crystal	symmetry	system	functional	remark	result	observed
Nb-Ni compound NbNi7	P-6m2	-	TASK	doubtful: the average over energy may be far from the value at the Fermi level itself, and can even change the other way	electronic density of states near the Fermi level (within about 0.4 eV) 1.312 states/eV per atom	-
Co3CSn	R-3m	-	PET-OMat-S (machine-learned potential)	-	average volume per atom 11 Å³/atom	-
plutonium dodecaboride(0 0 1) surface	Fm-3m	3.7 Å slab	PBEsol+SOC	-	magnetization M 0.3 μB/atom	-
Fe2Pt2PdNi	Cm	-	HSE12	-	electronic density of states near the Fermi level (within about 0.2 eV) 0.222 states/eV per atom; spin polarization near the Fermi level -22.67 %; maximum local spin moment 3.712 μB	-
Sn2Si4C3Ge3	P1	neutral Sn-on-Ge antisite defect (next to 3 Si and 1 Sn), 24-atom supercell, referenced to the pure elements	PET-OMat-S (machine-learned potential)	-	ΔEf 0.9 eV	-
Zr-Ni-Al compound ZrNiAl	P-62m	-	GGA-PBEsol	-	electronic density of states near the Fermi level (within about 0.4 eV) 0.581 states/eV per atom	-
PtCu3	P63/mmc	(0001) surface, 4.2 Å film	r²SCAN	-	mean nearest-neighbor separation 2.548 angstrom; extent of the slab's atomic coordinates along the surface normal 2.128 angstrom; shortest nearest-neighbor distance 2.540 angstrom	-
Magnéli phase Ti6O11	-	-	SevenNet-l3i5 (machine-learned potential)	-	formation energy -3.0 eV/atom	formation enthalpy -5248.1 kJ/mol, or -3.1996 eV/atom (298 K)
ordered Mg0.4Cd0.4Hg0.2Te	Imm2	-	PET-MAD-S 1.6 (machine-learned potential)	-	lowest zone-centre optic mode frequency (negative when imaginary) 19.88 1/cm	-
TiNbCo6	Fm-3m	-	rev-vdW-DF2	-	electronic density of states near the Fermi level (within about 0.4 eV) 1.206 states/eV per atom	-
Pt-Au compound Pt2Au	I4/mmm	(1 1 0) facet, 5.9 Å slab	r2SCAN+SOC	doubtful: it includes the strain energy of another functional's geometry	surface energy per unit area 1.8 J/m2	-
Y8PtSe3S4	R-3m	neutral H interstitial, calculated in a cell of 32 atoms	optB88-vdW	-	electronic density of states near the Fermi level (within about 0.4 eV) 0.429 states/eV per atom	-